We ran B3LYP-D4/C-PCM with no outer waters on the aqueous species Zr(C3H2O4)(OH)3(H2O)⁻ (distorted octahedral, singlet, ligand bound by 2 carboxyl O; ligand, in any protonation state: malonate) and found that its maximum harmonic frequency ω_max is 3842 cm-1.

We ran HSE06-D3(BJ)//r2SCAN+rVV10 on the reaction Ru(chd)(CO)3 → Ru(chd)(CO)2* + CO (Ru(chd)(CO)3 = tricarbonyl(1,3-cyclohexadiene)ruthenium) at a full inhibitor layer of acetic acid (bound by AcOH + OH* → C2H3O2* + H2O; 3.4 per nm²), less one molecule per cell, on amorphous SiO2 with 4.1 OH per nm² (1.45 nm² cell) (remark: not checked against measurements; one patch of a glass that a learned potential made; the slab has a lower form) and found that its transition-state level, with the zero of energy at the separated reactants is 0.91 eV, its activation energy E_a referenced to the adsorbed state is 1.61 eV, its E_TS(inhibited) − E_TS(uninhibited), each at its best site is 0.12 eV, its reaction energy from the separated reactants to the adsorbed products is 0.72 eV and its reaction energy to the fully separated products, referenced to the separated reactants is 0.88 eV.

We ran hybrid DFT (HSE06) on diffusion of interstitial ruthenium in monoclinic ZrO2 (path: the lowest for long-range travel within one plane, charge +1) (remark: a rival form or path lies close; the supercell may bias an open shell's anisotropy; not checked against measurements) and found that its lowest principal value of the elastic dipole difference, saddle point minus orientation-averaged ground state (positive = expansive) is -3.2 eV, its middle eigenvalue of ΔP = P_saddle − ⟨P_ground state⟩, with ⟨ ⟩ the average over orientations (positive for lattice expansion) is 7.5 eV and its largest principal value of the saddle-point elastic dipole tensor relative to the orientationally averaged ground-state dipole tensor (positive for lattice expansion) is 14.1 eV.

We ran DD-PBE0 on HSE06 geometries on the (V_{Si} + N_{C}) complex in 3C-SiC (3C polytype, charge 0, spin 3/2, about C3v symmetry, nucleus: Si with 4 C at 1.88 to 1.89 Å, 4.6 Å from the atom with the most spin, mean of 3 alike) (remark: a state with opposed spins is lower; not HSE06's ground state) and found that its site spin magnetisation (Voronoi-cell integration) is 0.007 electrons.

When D88 Ti5Si3 is calculated with DFT (r2SCAN) (remark: not checked against measurements), the A_FS (sum of spin-up and spin-down) is 13.8 Å⁻², the average Fermi velocity is 2.94 ×10⁵ m/s and the density of states at the Fermi level is 0.467 states/(eV atom).

When missing O atom with S added, near the boundary of amorphous HfO2 on amorphous InGa3Zn2O8 (0.2 Å from interface 1 on the amorphous HfO2 side) is calculated with HISS (remark: one site in one model; one charge is only metastable; the glass itself may hold the carrier; includes a wider rearrangement of the stack; the same calculation in HSE06 missed its lab check), the +2/+1 trap level above the valence band edge of amorphous InGa3Zn2O8 is 4.12 eV.

When CHCCHCHCHC(a) → CCHCHCHC(a) + CH(a) on the copper (111) surface is calculated with rev-vdW-DF2, the C···C distance in the TS, breaking bond is 2.19 Å, the rigid-slab imaginary frequency at the first-order saddle point, given as a positive number is 231 cm-1, the q_Bader(ads) at the TS is -1.32 e and the ΔE_ZPE‡ for the forward reaction is -0.07 eV.

When an additional N atom in a-MoN (mean of the model structures) is calculated with DFT (r2SCAN) (remark: not checked against measurements; a most stable site has a host atom moved to another place, and a lower one may have been missed; a learned potential made the glass), the zero-point correction to the solution energy at the most stable site (from N2 gas) is 0.02 eV.

We ran r2SCAN+rVV10 on the NF3 adsorption complex on clean Mo(110) (associative (non-dissociative) adsorption at 0.89 nm⁻²) (remark: at best metastable, as a reacted form is lower in r2SCAN+rVV10) and found that its E_def(surface) is 0.05 eV, its adsorbate contribution to the deformation energy is 0.02 eV, its interaction energy between the deformed adsorbate and the deformed surface is -0.57 eV, its non-local dispersion part of the adsorption energy is -0.24 eV, its change in zero-point energy upon adsorption is -0.01 eV and its ω_max of the adsorbate (harmonic) is 764 cm-1.

When a C atom (in C2H5Zn; bonded to 2 H, C and Zn) of the adsorbed product of the step ZnEt2 → ZnEt* + Et* on (0001) face of ruthenium with 25% of its hcp hollows filled by oxygen in a 2×2 superstructure (coverage 0.99 × 10¹⁴ cm⁻²) is calculated with PBEsol ΔSCF on r2SCAN+rVV10 geometries (remark: its lab check passed, but had no case like this; the product may have lower forms), the E_B(C 1s) (E_F = 0, calibrated to one experimental line) is 283.32 eV.

We ran B2GP-PLYP-D3(BJ)//ωB97X-D3(BJ) on the gas-phase dissociative electron attachment e⁻ + Mo(NtBu)2(NH2)2 → Mo(NtBu)2(NH2) + NH2⁻ (remark: not checked against measurements) and found that its minimum energy thermochemically required for the reaction at 0 K is 3.12 eV.

We ran HSE06 ΔSCF on r2SCAN+rVV10 geometries on a surface O atom (bonded to Ga, Zn and In, and to Sn of the adsorbate; 1.7 Å below the adsorbate-free surface's top heavy atom) beside intact adsorbed Sn(NMe2)4 on bare amorphous InGaZnO4 substrate (coverage 0.86 × 10¹⁴ cm⁻²) (remark: its lab check passed, but had no case like this; one small patch, and a learned potential made the glass) and found that its O 1s XPS peak position on a binding-energy scale zeroed at the adsorbate-free surface's vacuum level and calibrated with one measured line is 536.11 eV and its O 1s relative binding energy (substrate line set to zero) is 0.06 eV.

We ran r2SCAN+rVV10 on the reaction HCl(g) → HCl(surface, split or whole) on initially bare Si0.5Ge0.5(100), with buckled dimers (p(2×2)), after adsorbing 6.5 HCl per nm² (surface area of 1.23 nm² per cell) (remark: this method missed its lab check on metals; a rebuilt layer, which a real surface needn't reach; one random arrangement of the alloy) and found that its coverage-averaged reaction energy, 0 → this coverage is -1.77 eV and its incremental reaction energy, averaged from 4.9 per nm² up to this coverage is -0.98 eV.

When the reaction NH3* + Br* → NH2* + HBr* on Si-terminated tetragonal MoSi2(112) is calculated with harmonic transition-state theory on r2SCAN+rVV10//rev-vdW-DF2 (remark: the same calculation in rev-vdW-DF2 missed its lab check on barriers; a lower minimum lies just before the saddle), the log10 of the forward rate coefficient in s⁻¹ per surface site at 200 °C, for unit coverages of the reactants is 0.5, the log10 of the forward rate coefficient in s⁻¹ per surface site at 300 °C, for unit coverages of the reactants is 2.8 and the log10 of the forward rate coefficient in s⁻¹ per surface site at 400 °C, for unit coverages of the reactants is 4.4.

When the Σ75 (7-51)[11-2] symmetric tilt grain boundary in CsCl-type NiAl is calculated with DFT (r2SCAN) (remark: may depend on the cell's size), the radius of the largest empty sphere, measured to the nearest atom center is 2.08 Å.

When the removal of one surface atom as SiH2(g) on initially bare Si(100), with buckled dimers (p(2×2)), after adsorbing 3.4 H per nm² (1.18 nm² cell) is calculated with rev-vdW-DF2//r2SCAN+rVV10 (remark: not checked against measurements; an upper bound), the ΔE_removal at the most favorable site found, with any ligands drawn from the surface is 5.88 eV.